Simulation summary

crystal, symmetry, functional, remark, net magnetic moment [μB/atom]
layered hexagonal MgMoN2, -, r2SCANh, -, 0.00
Ti4CrGe3, P-31m, r2SCAN, -, 0.09
MgMnGe, #189, r2SCAN, -, 0.00
rosiaite-type calcium metaantimonate, -, r2SCAN, -, 0.00
SrAuP, #194, r2SCAN, -, 0.00
ScRuGe, #189, r2SCAN+rVV10, -, 0.00
Ag3Au3In, #176, r2SCAN, -, 0.00
Ag2SiS3, #36, r2SCAN, -, 0.00
Ag2GaBSe4, #1, r2SCAN+rVV10, -, 0.00
ZrPdPb, #194, r2SCANh, -, 0.00
Ti3Mo2Si3, #38, r2SCAN, the magnetic order is undecided, 0.05
ZrSe5, #63, rev-vdW-DF2, -, 0.00
SrMgP2O7, P21/c, r2SCAN, -, 0.00
CuMo2O7, #13, r2SCAN+U+rVV10, -, 0.00
Zn2CrN3, Cmc21, r2SCAN, -, 0.17
beta-Li3TaO4, C2/c, r2SCAN, -, 0.00
AuAsS, #14, vdW-DF3-opt2, -, 0.00
WRu5Si4, P4/mmm, r2SCAN, -, 0.00
Fe6Ga2N, #123, r2SCAN, -, 0.62
MgIn2N2, #166, r2SCAN, -, 0.00
CaV3O6, #137, r2SCAN+U, -, 0.50
C15 ThRu2, -, r2SCAN, the magnetic order is undecided, 0.04
rock-salt argentous fluoride, -, HSE06, -, 0.00
Sc6Fe2In, Immm, r2SCAN, -, 0.15
NaAgCdSe2, #10, r2SCAN, -, 0.00
CsCuO2, #63, r2SCAN+U, -, 0.00
Mn2Sn3O8, #12, r2SCAN+U, -, 0.00
K2NaYF6, #225, r2SCAN, -, 0.00
HoPt5Si, #123, r2SCAN, 4f moments left out, 0.00
Ti3O, #163, r2SCAN, -, 0.00
K2CuP, #63, r2SCANh, -, 0.00
germanium(II) selenide (GeSe), #166, r2SCAN, -, 0.00